Al4PAs3 (Pmm2) (-4.5% uniaxial strain along [001], other dimensions held) was studied in DFT-r2SCAN, where its mean distance to the nearest neighbour equals 2.381 Å, its shortest distance from As to its first shell of neighbours equals 2.413 Å and its longest distance from As to its first shell of neighbours equals 2.427 Å.
hexagonal AsCs$_3$O$_4$ (P6$_3$) (with the lattice vectors of Tl$_3$AsO$_4$) was studied in DFT-PBEsol, where its mean distance to the nearest neighbour equals 2.081 Å and its mean distance from the Cs site to its 3 nearest neighbours equals 2.782 Å.
Within DFT-r2SCAN, PbFCl-type BaClF (+2.4% shear, axes [001] and [110]) is found to have a mean distance to the nearest neighbour of 2.838 Å, a shortest distance from Cl to its first shell of neighbours of 3.227 Å and a longest distance from Cl to its first shell of neighbours of 3.379 Å.
Ta3Zr3CN2 (P3m1) (on the lattice of Ta3Nb3CN2) was studied in DFT-r2SCAN, where its mean distance to the nearest neighbour equals 2.174 Å and its mean distance from the Zr site to its 3 nearest neighbours equals 2.226 Å.
rhombohedral ILi$_4$N (R$\bar{3}$m) (with the lattice vectors of Li$_4$NBr) was studied in DFT-HSE06, where its mean distance to the nearest neighbour equals 2.072 Å and its mean distance from the I site to its 6 nearest neighbours equals 2.662 Å.
tetragonal CdMg (P4/mmm) (with the lattice vectors of PdCd) was studied in DFT-r2SCAN, where its mean distance to the nearest neighbour equals 2.823 Å and its mean distance from the Mg site to its 12 nearest neighbours equals 2.894 Å.
Within DFT-r2SCAN, hexagonal CoSiTi (P$\bar{6}$2m) (+2.4% [11$\bar{2}$0] uniaxial strain, lateral dimensions fixed) is found to have a mean distance to the nearest neighbour of 2.410 Å, a shortest distance from Si to its first shell of neighbours of 2.318 Å and a longest distance from Si to its first shell of neighbours of 2.627 Å.
tetragonal Ge$_4$HfNi$_2$V (P4mm) (with the lattice vectors of HfTiNi$_2$Ge$_4$) was studied in DFT-r2SCAN, where its mean distance to the nearest neighbour equals 2.531 Å and its mean distance from the V site to its 12 nearest neighbours equals 2.771 Å.
trigonal CSn (P3m1) (+2.4% biaxial strain parallel to (0001), zero out-of-plane strain) was studied in DFT-r2SCAN, where its mean distance to the nearest neighbour equals 2.205 Å, its shortest distance from Sn to its first shell of neighbours equals 2.203 Å and its longest distance from Sn to its first shell of neighbours equals 2.227 Å.
Within DFT-PBEsol, GaAl2P3 (Imm2) (+3% biaxial strain in the (001) plane, other dimensions held) is found to have a mean distance to the nearest neighbour of 2.411 Å, a shortest distance from Al to its first shell of neighbours of 2.411 Å and a longest distance from Al to its first shell of neighbours of 2.415 Å.
Within DFT-r2SCAN, monoclinic Ge$_3$SiTa$_2$ (Cm) (with the lattice vectors of Mo$_2$SiGe$_3$) is found to have a mean distance to the nearest neighbour of 2.671 Å and a mean distance from the Ta site to its 10 nearest neighbours of 2.691 Å.
tetragonal Cu$_3$NiY$_4$ (P4/mmm) (with the lattice vectors of Sc$_4$NiCu$_3$) was studied in DFT-r2SCAN, where its mean distance to the nearest neighbour equals 2.778 Å and its mean distance from the Y site to its first shell of neighbours equals 2.898 Å.
Within DFT-r2SCAN, CaCdAsH (P63mc) (on the lattice of CaCdPH) is found to have a mean distance to the nearest neighbour of 2.190 Å and a mean distance from the As site to its 3 nearest neighbours of 2.605 Å.
Within DFT-r2SCAN, Rb2MgCdAs2 (P-4m2) (on the lattice of K2MgCdAs2) is found to have a mean distance to the nearest neighbour of 2.981 Å and a mean distance from the Rb site to its 13 nearest neighbours of 3.655 Å.
trigonal PtS$_6$Sn$_2$ (P$\bar{3}$m1) (with the lattice vectors of Sn$_2$PtSe$_6$) was studied in r2SCAN+rVV10, where its mean distance to the nearest neighbour equals 2.559 Å and its mean distance from the S site to its 3 nearest neighbours equals 2.559 Å.
trigonal Al$_3$AsInP$_3$ (P3m1) (with the lattice vectors of InGa$_3$P$_3$As) was studied in DFT-r2SCAN, where its mean distance to the nearest neighbour equals 2.403 Å and its mean distance from the Al site to its 4 nearest neighbours equals 2.412 Å.
Heusler AlNi$_2$Ta (+1% biaxial strain parallel to (001), zero out-of-plane strain) was studied in DFT-r2SCAN, where its mean distance to the nearest neighbour equals 2.587 Å, its shortest distance from Al to its first shell of neighbours equals 2.587 Å and its longest distance from Al to its first shell of neighbours equals 2.587 Å.
Within DFT-r2SCAN, Pt2Mo-type Ni$_2$V (Immm) (+1.6% biaxial strain parallel to (010), zero out-of-plane strain) is found to have a mean distance to the nearest neighbour of 2.519 Å, a shortest distance from Ni to its first shell of neighbours of 2.515 Å and a longest distance from Ni to its first shell of neighbours of 2.566 Å.
Within DFT-r2SCAN, In3AlP3Sb (R3m) (+1.12% shear strain between [0001] and [11-20]) is found to have a mean distance to the nearest neighbour of 2.553 Å, a shortest distance from Sb to its first shell of neighbours of 2.650 Å and a longest distance from Sb to its first shell of neighbours of 2.720 Å.
trigonal Au$_2$Ga$_2$ScY (P$\bar{3}$m1) (with the lattice vectors of YScCu$_2$Ga$_2$) was studied in DFT-r2SCAN, where its mean distance to the nearest neighbour equals 2.632 Å and its mean distance from the Au site to its 3 nearest neighbours equals 2.459 Å.
Within DFT-r2SCAN, tetragonal H$_2$Sr$_2$Te (I4/mmm) (with the lattice vectors of Ca$_2$TeH$_2$) is found to have a mean distance to the nearest neighbour of 2.543 Å and a mean distance from the Sr site to its 4 nearest neighbours of 2.350 Å.
Within DFT-r2SCAN, orthorhombic AuBiOSe (Cmme) (with the lattice vectors of AuBiOS) is found to have a mean distance to the nearest neighbour of 2.404 Å and a mean distance from the Se site to its 2 nearest neighbours of 2.473 Å.
Within DFT-r2SCAN, cubic AlPd$_2$V (Fm$\bar{3}$m) (with the lattice vectors of VNi$_2$Al) is found to have a mean distance to the nearest neighbour of 2.489 Å and a mean distance from the Pd site to its 8 nearest neighbours of 2.489 Å.
Within DFT-HSE06, KAuBr2 (P63/mmc) (on the lattice of KAuCl2) is found to have a mean distance to the nearest neighbour of 2.566 Å and a mean distance from the Br site to its first shell of neighbours of 2.372 Å.